First-principles data

1. amorphous Ga-Zn oxide (Ga:Zn = 1:1), metal with a share of the trapped electrons at interstitial H (charge -1; with two electrons trapped on metals): DFT-r2SCAN (remark: such values missed their lab check; a learned potential made the glass; some sites may ionize in a larger cell; most sites include a lasting rearrangement of the glass; most sites are probably less stable than at charge +1) maximum absolute ⁷¹Ga quadrupolar coupling constant C_Q among 6 sites where that atom is Ga 38.5 MHz, ⁷¹Ga NMR C_Q magnitude spread (1σ, 6 sites where that atom is Ga) 7.1 MHz
2. amorphous InGaZnO4 quenched at 3 K/ps, metal atom (of those within 4 Å) whose 1s level changes most at an O vacancy (charge +2): HSE06 on r2SCAN geometries (remark: such values missed their lab check; a learned potential made the glass; some sites aren't minima in HSE06; some sites include a lasting rearrangement of the glass) mean absolute ⁷¹Ga quadrupolar coupling constant C_Q over 6 sites where that atom is Ga 37.4 MHz, smallest magnitude of the ⁷¹Ga quadrupole coupling constant C_Q over 6 sites where the metal is Ga 11.1 MHz, maximum absolute ⁷¹Ga quadrupolar coupling constant C_Q among 6 sites where that atom is Ga 68.4 MHz, ⁷¹Ga NMR C_Q magnitude spread (1σ, 6 sites where that atom is Ga) 24.4 MHz
3. In-Ga-Zn oxide (amorphous, 1:2:1 metal atomic ratio), nearest metal to an H on metal at an O vacancy holding one H (charge +1): LAK on r2SCAN geometries (remark: such values missed their lab check; a learned potential made the glass; some sites include a lasting rearrangement of the glass) mean absolute ⁷¹Ga quadrupolar coupling constant C_Q over 8 sites where that atom is Ga 18.6 MHz, smallest magnitude of the ⁷¹Ga quadrupole coupling constant C_Q over 8 sites where the metal is Ga 3.7 MHz, maximum absolute ⁷¹Ga quadrupolar coupling constant C_Q among 8 sites where that atom is Ga 29.7 MHz, ⁷¹Ga NMR C_Q magnitude spread (1σ, 8 sites where that atom is Ga) 8.7 MHz
4. a-GaZnO (Ga:Zn = 5:1), nearest metal to an H on metal at an O vacancy holding one H (charge +1): LAK on r2SCAN geometries (remark: such values missed their lab check; a learned potential made the glass; some sites include a lasting rearrangement of the glass) mean absolute ⁷¹Ga quadrupolar coupling constant C_Q over 6 sites where that atom is Ga 20.6 MHz, smallest magnitude of the ⁷¹Ga quadrupole coupling constant C_Q over 6 sites where the metal is Ga 12.8 MHz, maximum absolute ⁷¹Ga quadrupolar coupling constant C_Q among 6 sites where that atom is Ga 27.5 MHz, ⁷¹Ga NMR C_Q magnitude spread (1σ, 6 sites where that atom is Ga) 5.6 MHz
5. In-Ga-Zn oxide (amorphous, 1:4:1 metal atomic ratio), nearest metal to an H on metal at an O vacancy holding one H (charge +1): LAK on r2SCAN geometries (remark: such values missed their lab check; a learned potential made the glass) mean absolute ⁷¹Ga quadrupolar coupling constant C_Q over 5 sites where that atom is Ga 22.6 MHz, smallest magnitude of the ⁷¹Ga quadrupole coupling constant C_Q over 5 sites where the metal is Ga 19.6 MHz, maximum absolute ⁷¹Ga quadrupolar coupling constant C_Q among 5 sites where that atom is Ga 25.8 MHz, ⁷¹Ga NMR C_Q magnitude spread (1σ, 5 sites where that atom is Ga) 2.9 MHz
6. In-Ga-Zn oxide (amorphous, 4:2:3 metal atomic ratio), nearest metal to an H on metal at an O vacancy holding one H (charge -1; with two electrons trapped on metals): LAK on r2SCAN geometries (remark: such values missed their lab check; a learned potential made the glass; some sites may ionize in a larger cell; some sites include a lasting rearrangement of the glass; most sites are probably less stable than at charge +1) mean absolute ⁷¹Ga quadrupolar coupling constant C_Q over 5 sites where that atom is Ga 21.3 MHz, smallest magnitude of the ⁷¹Ga quadrupole coupling constant C_Q over 5 sites where the metal is Ga 16.0 MHz, maximum absolute ⁷¹Ga quadrupolar coupling constant C_Q among 5 sites where that atom is Ga 25.9 MHz, ⁷¹Ga NMR C_Q magnitude spread (1σ, 5 sites where that atom is Ga) 4.4 MHz
7. a-Ga2O3, metal with a share of the trapped electrons at an O vacancy (charge 0): HSE06 on r2SCAN geometries (remark: such values missed their lab check; a learned potential made the glass; some sites include a lasting rearrangement of the glass) mean absolute ⁷¹Ga quadrupolar coupling constant C_Q over 33 sites where that atom is Ga 23.6 MHz, smallest magnitude of the ⁷¹Ga quadrupole coupling constant C_Q over 33 sites where the metal is Ga 11.9 MHz, maximum absolute ⁷¹Ga quadrupolar coupling constant C_Q among 33 sites where that atom is Ga 35.1 MHz, ⁷¹Ga NMR C_Q magnitude spread (1σ, 33 sites where that atom is Ga) 6.2 MHz, size of the quadrupole coupling C_Q of ⁷¹Ga (mean over the 22 sites where it's bonded to 3 O) 25.4 MHz, size of the quadrupole coupling C_Q of ⁷¹Ga (mean over the 10 sites where it's bonded to 4 O) 20.9 MHz